First-principles data

evGW0@r²SCAN gives spinel cadmium aluminum oxide [Fd-3m] a computed minimum direct band gap of 5.181 eV.
GGA-PBEsol predicts that AlCaNiSi2 [I-4m2] has a volume of 16.1 Å3/atom.
LDA gives CuGeSr [P6_3/mmc] (+0.8% biaxial strain in the (11-20) plane) a density of states within about 0.2 eV of the Fermi energy of 0.764 states/eV per atom, a total energy per atom referenced to zero strain of 0.709 meV/atom and a mean biaxial stress (tension positive) of 0.741 GPa.
optB88-vdW gives Ta6Mn4CoPd [I4/mmm] (remark: doubtful: it includes the strain energy of another functional's geometry) a formation energy per atom of -0.20 eV/atom.
HSE predicts that PdTe4Ti [P-3m1] (on the lattice of PtPdTe4) has a net spin moment of 0.07 μ_B/atom.
HSE gives Al2As5Ga2In [I-4m2] (-1.5% uniaxial strain along [110]) a computed band-gap energy of 1.41 eV.
PET-MAD-S 1.6 (machine-learned potential) predicts that TiZnZr2 [P4/mmm] has a lowest optical-branch frequency at the BZ center (negative for an imaginary mode) of 123.5 1/cm.
r²SCAN gives CoInSi [P2_1/m] (+2% biaxial strain in the (010) plane) a computed band-gap energy of 0.00 eV.
r²SCAN predicts that As8CdZn3 [P-3m1] has a formation energy per atom of 0.11 eV/atom.
r²SCANh predicts that RbSr3ZnPAs2 [Pmm2] has a computed minimum direct band gap of 0.176 eV.
HSE06+D3(BJ) gives F2H4P2Sn [C2/m] (-2% biaxial strain in the (001) plane) a volume of 13.9 Å3/atom.
HSE gives AgBaPdZn [R3m] a density of states within about 0.2 eV of the Fermi energy of 0.376 states/eV per atom and a ⟨vF⟩ of 6.156 10⁵ m/s.
Tersoff (force field) predicts that SiGe [Imm2] (-0.8% biaxial strain in the (001) plane) has a volume of 22.4 Å3/atom.
vdW-DF3-opt1 predicts that BaGe2NiRh [I-4m2] has a density of states within about 0.2 eV of the Fermi energy of 0.645 states/eV per atom.
GGA-PBEsol gives AsMgSb [I2_12_12_1] a computed band-gap energy of 0.72 eV.
GGA-PBEsol predicts that HgSe2TeZn2 [Cm] (remark: doubtful: it relaxed to a cell whose proportions differ from the given one's by over 8%) has an elastic constant C44 of 17.26 GPa, a Poisson's ratio (Hill) of 0.337, an aggregate compressional wave velocity VP of 3.468 km s⁻¹, a polycrystalline shear wave velocity of 1.721 km s⁻¹ and a θD^el of 193.7 K.